{"formula": "As2PoTe2", "sg": "C2/m", "xc": "r2SCAN+rVV10", "energy relative to competing phases [meV per atom]": 24}
{"formula": "ScFe4Cu3O12", "sg": "Im-3", "xc": "r2SCAN+U", "volume per atom [Å3/atom]": 9.8}
{"formula": "Cs4BSe2I3", "sg": "P2/m", "xc": "HSE06 hybrid DFT", "theoretical electronic band gap [eV]": 4.11}
{"formula": "ZrMgCl6", "sg": "P-31m", "xc": "GGA-PBE", "theoretical direct band gap [eV]": 3.74}